DFT results

RhNaCs₂F₆ [Fm3̄m]
functional: r2SCAN+rVV10
density: 5.19 g/cm3
signed distance to the hull of all other phases (positive above): -66 meV atom⁻¹
atomization energy per atom: 4.08 eV/atom

Li₃Ge₂ [P4/mbm]
functional: DFT-PBEsol
magnetic moment per atom: 0.00 μB per atom

SnGeF₄ [C2]
functional: rev-vdW-DF2
theoretical direct band gap: 3.67 eV

Na2MgSiS4 [Pc]
functional: DFT-PBEsol
theoretical bandgap: 3.24 eV

Ba2SrTaO5(OH) [P1]
functional: hybrid DFT (HSE06)
theoretical direct band gap: 5.67 eV

auricupride (AuCu₃)
functional: anisotropic Eliashberg theory in PBEsol
critical temperature within the anisotropic Migdal–Eliashberg formalism: 0.0 K

perovskite CdCsF₃
functional: DFT (r2SCAN)
density: 5.60 g/cm3
signed distance to the hull of all other phases (positive above): -16 meV atom⁻¹
atomization energy per atom: 3.61 eV/atom
experimental value: density = 5.639 g/cm³ (perovskite (cubic), 298 K, X-ray)

Al₂Hf [Cmmm]
functional: DFT-PBEsol
density: 7.45 g/cm3
Fermi-level density of states: 0.31 per eV per atom
experimental value: Al2Hf (P63/mmc): density = 7.532 g/cm³ (X-ray)

InLaBaTe₃ [Imm2]
functional: DFT (r2SCAN)
CBM effective mass: 0.65 m_e

PdCsCl₃ [Pm3̄m]
functional: r2SCAN+rVV10
heat of formation: -1.43 eV/atom

AlCoTh [P6̄2m]
functional: DFT (r2SCAN)
room-temperature resistivity: 51.0 μΩ-cm

Cs2MgBr4 [Fd-3m]
functional: DFT (r2SCAN)
density: 3.32 g/cm3
signed distance to the hull of all other phases (positive above): 95 meV atom⁻¹
atomization energy per atom: 3.04 eV/atom